Computed values

- Cu2Mg2Ba3P4 [#164], in the Ba3Mg2Cu2As4 lattice: PET-MAD-S 1.6 (machine-learned potential) lowest optical phonon frequency at Γ (imaginary shown as negative) 46.96 1/cm
- In4SiGeS2Te4 [Amm2], at 1 GPa: OFR2 mean density of states in a window of roughly ±0.4 eV centred on EF 0.388 states/eV per atom
- AuInI2 [#12], +0.5% uniaxial strain parallel to [100]: DFT-HSE06 theoretical VBM–CBM gap 1.3 eV
- Fe3Pt2Pd [P4/mmm]: DFT-r2SCAN mean density of states in a window of roughly ±0.4 eV centred on EF 0.621 states/eV per atom, spin polarisation of the electronic states near the Fermi level -57.62 %, maximum local spin moment 3.289 Bohr magnetons
- GaTlCu2Se4 [#121]: DFT-HSE06 mean atomic volume 24 Å³ per atom
- SrBaGe [#216]: DFT-r2SCAN theoretical lowest direct band-gap energy E_dir 0.357 eV
- MoNbZr [#156]: DFT-PBEsol single-crystal elastic constant C13 141.4 GPa, single-crystal elastic constant C33 176.7 GPa, single-crystal elastic constant C44 57.23 GPa, direction-averaged Drude plasma frequency 6.303 eV, bare in-plane plasma frequency ωp,ab 6.069 eV, c-axis Drude plasma frequency 6.746 eV
- Au2Pt3PdHf2 [#21]: PET-OMAD-S (machine-learned potential) mean atomic volume 16 Å³ per atom
- GaZnCo6Ge4 [#191]: DFT-PBEsol length of lattice vector a 4.961 Å, c lattice constant 7.562 Å, calculated density 8.029 g/cm^3, avg. NN distance rNN 2.390 Å
- Ga2InYN4 [#82], biaxially strained by -3.6% in the (001) plane, cell otherwise fixed: DFT-r2SCAN avg. NN distance rNN 1.976 Å, shortest In nearest-neighbour distance 2.125 Å, longest In–X distance (X = first-shell neighbor) 2.125 Å
- zinc tin diphosphide (ZnSnP2) [#115], at 2 GPa: DFT-HSE06 theoretical lowest direct band-gap energy E_dir 1.520 eV; vs experiment: ZnSnP2 (I-42d) at ambient pressure: band gap = 1.66 eV
- ZnCuAgSiTe4 [#82]: DFT-r2SCAN mean atomic volume 28 Å³ per atom
- GaCa3N3 [#123]: rev-vdW-DF2 lowest optical phonon frequency at Γ (imaginary shown as negative) 99.92 1/cm
- Pt2NiBa2 [#164]: DFT-PBEsol single-crystal elastic constant C33 26.62 GPa, single-crystal elastic constant C44 1.94 GPa, highest Γ-point phonon frequency of the simulation cell 223.2 1/cm, ΔH_mix relative to Ba2Ni3 (P-3m1) and Ba2Pt3 (P-3m1) -36.35 meV per atom, Poisson's ratio (Voigt–Reuss–Hill average) 0.293
- Ti3ZrSi4 [#8], -1% uniaxial strain parallel to [100]: DFT-r2SCAN lowest optical phonon frequency at Γ (imaginary shown as negative) 160.4 1/cm
- Ti2VMoC4 [R3m]: DFT-HSE06 mean density of states in a window of roughly ±0.2 eV centred on EF 0.335 states/eV per atom